Calculated properties

Compound  Symmetry  Case  Method  Remark  Result
Sc4AgZn5  P4/mmm  -  MACE-MPA-0 (machine-learned potential)  -  volume per atom 18.1 Å3/atom
cubic ScZrRh2  Fm-3m  (110) slab, film thickness 11.4 Å  hybrid DFT (HSE06)  doubtful: it includes the strain energy of another functional's geometry  surface energy per unit area 1.45 J m⁻²
tetragonal YCo2SiP  I4mm  substitutional S on the P site (S_P), 1 in every 5 substituted  DFT (r2SCAN)  -  electronic density of states near the Fermi level (within about 0.4 eV) 0.434 states/eV per atom; degree of spin polarisation around EF 12.81 %; net spin magnetization integrated over the cell 6.939 μ_B; maximum local spin moment 0.801 μ_B
tetragonal ScZr4Cu  P4/mmm  -  DFT (r2SCAN)  -  enthalpy of formation -0.04 eV atom⁻¹
tetragonal Au3AgCu2  P4/mmm  -  EAM (force field)  -  polycrystalline shear modulus in the Voigt-Reuss-Hill approximation 36.35 GPa; Hill-averaged Young's modulus 99.83 GPa; elastic constant C11 201.1 GPa; elastic constant C12 94.01 GPa; elastic constant C13 118.7 GPa; elastic constant C33 135.0 GPa
orthorhombic CsRb2MgBr5  Immm  (100) slab, film thickness 7.9 Å  DFT (PBEsol)  -  IP 5.07 eV
La2Ni2Ga  Cmmm  (100) surface, 5.9 Å film  hybrid DFT (HSE06)  -  theoretical band gap 0.00 eV
trigonal Y6CuBi2  P31m  substitutional Sn on the Bi site (Sn_Bi), 1 in every 6 substituted  DFT (r2SCAN)  -  cell parameter a 8.382 angstrom; cell parameter along the c axis 4.197 angstrom; mean dopant–neighbour distance over the 9 closest atoms 3.253 angstrom; atomic volume change ΔΩ/Ω0 -0.335 %
D019 MoCo3  P63/mmc  As substituting for Mo, 1 in 6  DFT (r2SCAN)  -  cell parameter a 5.050 angstrom; cell parameter along the c axis 4.080 angstrom; mean dopant–neighbour distance over the 12 closest atoms 2.522 angstrom; atomic volume change ΔΩ/Ω0 -0.708 %
orthorhombic ordered Hf3Al0.5In0.5P  Amm2  -  MACE-MPA-0 (machine-learned potential)  -  B0 110 GPa
MgHg2SSe2  P1  -  DFT (PBEsol)  -  polycrystalline shear modulus in the Voigt-Reuss-Hill approximation 14.88 GPa; Hill-averaged Young's modulus 40.77 GPa; ν (Hill average) 0.370; aggregate compressional wave velocity VP 3.360 km/s; shear sound speed (polycrystalline) 1.526 km/s; θD from elastic constants 171.5 K
trirutile-type NiSb2O6  -  (100) slab, film thickness 7.0 Å  HISS  -  maximum local spin moment 1.778 μ_B
Al2GaPAs2  Imm2  (010) surface, 5.9 Å film  DFT (PBEsol)  -  CBM depth below vacuum 4.99 eV
CaAuGa6  P4/mmm  Cd substituting for Au, 1 in 4  optPBE-vdW  doubtful: it includes the strain energy of another functional's geometry  substitutional energy 1.05 eV
Pt5Se8Te2  P-1  Cl substituting for Se (site 1 of 4), 1 in 16  HSE06+D3(BJ)  -  substitutional energy 0.79 eV
Nb3WSe8  -  neutral Se-site vacancy (V_Se) (site 3 of 4) in a sheet, periodic cell with 36 atoms  hybrid DFT (HSE06)  -  electronic density of states near the Fermi level (within about 0.4 eV) 0.266 states/eV per atom
TiPd6In  P4/mmm  Nb substituting for Ti, 1 in 4  DFT (PBEsol)  -  electronic density of states near the Fermi level (within about 0.4 eV) 0.449 states/eV per atom
anti-ThCr2Si2-type La2BiO2  -  -  DFT (PBEsol)  -  electronic density of states near the Fermi level (within about 0.4 eV) 0.164 states/eV per atom
orthorhombic Cd2SnO4  Pbam  substitutional vanadium on the Sn site, 1 in every 4 substituted  r2SCAN+rVV10  -  theoretical HOMO-LUMO gap 0.330 eV
orthorhombic GdPd2Ga2Si  Cmmm  -  PET-OMat-S (machine-learned potential)  -  enthalpy of formation -0.70 eV atom⁻¹
tetragonal CoNi2Cu  P4/mmm  -  PBEsol+DMFT  -  largest screened d-shell local moment in the paramagnetic phase 1.076 μ_B; largest instantaneous d-shell moment m_inst 1.675 μ_B
CdHgTe2  P3m1  Li substituting for Hg (site 2 of 2), 1 in 8  WC  doubtful: it includes the strain energy of another functional's geometry  substitutional energy -0.91 eV
CaWF6  Fm-3m  (110) surface, 8.9 Å film  DFT (PBEsol)  -  surface energy per unit area 0.47 J m⁻²
hexagonal LaZrNi4Ga2  P-6m2  substitutional Fe on the Ni site (Fe_Ni) (10-fold site), Fe doping level: 6.25%  DFT (PBEsol)  -  electronic density of states near the Fermi level (within about 0.4 eV) 0.699 states/eV per atom